Computed values

180° domain wall on (100) in polar orthorhombic (Pca21) ZrO2, with the tetragonal pattern kept and the polar layers in register, strained across the polar axis by +3% along a and 0% along b by r2SCAN+rVV10 (remark: not checked against measurements) -> wall energy 206.3 mJ/m², barrier for the whole wall to move one step (with oxygen staying in its cation tetrahedron) 74.0 mJ/m², field that removes the barrier for the whole wall to move at 0 K (with oxygen staying in its cation tetrahedron) 7.4 MV/cm, change in polarization across the wall (with oxygen staying in its cation tetrahedron) 93.2 μC/cm², expansion across the wall 6 pm